At the r2SCAN level, Ga4 Pt1 Rh1 in No. 141 shows a R(450 nm) of 41 %, a R(550 nm) of 63 %, a R(633 nm) of 83 % and a R(650 nm) of 84 %.

At the r2SCAN level, Al3 Ga1 Ir1 Sr1 in No. 51 shows a R(450 nm) of 56 %, a R(550 nm) of 55 %, a R(633 nm) of 51 % and a R(650 nm) of 50 %.

According to r2SCAN, B1 Pt3 Y1 in No. 11 has a R(450 nm) of 49 %, a R(550 nm) of 51 %, a R(633 nm) of 54 % and a R(650 nm) of 55 %.

According to r2SCAN, C5 Nb1 Ti5 in No. 12 has a R(450 nm) of 44 %, a R(550 nm) of 45 %, a R(633 nm) of 50 % and a R(650 nm) of 51 %.

According to r2SCAN, Au1 Cu15 Zn4 in No. 123 has a R(450 nm) of 55 %, a R(550 nm) of 72 %, a R(633 nm) of 85 % and a R(650 nm) of 88 %.

At the r2SCAN level, Y2CoGe3 in Cm shows a R(450 nm) of 48 %, a R(550 nm) of 51 %, a R(633 nm) of 54 % and a R(650 nm) of 54 %.

At the r2SCAN level, Cu1 Pt2 Y2 in No. 71 shows a R(450 nm) of 47 %, a R(550 nm) of 46 %, a R(633 nm) of 53 % and a R(650 nm) of 54 %.

At the r2SCAN level, C2 La6 N1 Se3 in No. 12 shows a R(450 nm) of 26 %, a R(550 nm) of 22 %, a R(633 nm) of 23 % and a R(650 nm) of 24 %.

According to r2SCAN, Hf2InN in R3m has a R(450 nm) of 50 %, a R(550 nm) of 49 %, a R(633 nm) of 49 % and a R(650 nm) of 50 %.

According to r2SCAN, Au1 Zn13 in No. 12 has a R(450 nm) of 81 %, a R(550 nm) of 79 %, a R(633 nm) of 77 % and a R(650 nm) of 77 %.

At the r2SCAN level, Al3 Cu2 Ni1 Sc2 Ti1 in No. 38 shows a R(450 nm) of 49 %, a R(550 nm) of 55 %, a R(633 nm) of 59 % and a R(650 nm) of 60 %.

At the r2SCAN level, Al2 Mg3 Pt1 Y3 in No. 189 shows a R(450 nm) of 48 %, a R(550 nm) of 65 %, a R(633 nm) of 62 % and a R(650 nm) of 62 %.

At the r2SCAN level, Ca3 Sr3 Zn4 in No. 38 shows a R(450 nm) of 74 %, a R(550 nm) of 73 %, a R(633 nm) of 76 % and a R(650 nm) of 75 %.

At the r2SCAN level, RhIr2Zn3Ga3 in P-62m shows a R(450 nm) of 49 %, a R(550 nm) of 48 %, a R(633 nm) of 56 % and a R(650 nm) of 58 %.

At the r2SCAN level, Ca1 La2 Pt1 Sr1 in No. 123 shows a R(450 nm) of 45 %, a R(550 nm) of 54 %, a R(633 nm) of 60 % and a R(650 nm) of 61 %.

According to r2SCAN, As2 P1 S3 Sc6 in No. 12 has a R(450 nm) of 31 %, a R(550 nm) of 27 %, a R(633 nm) of 24 % and a R(650 nm) of 23 %.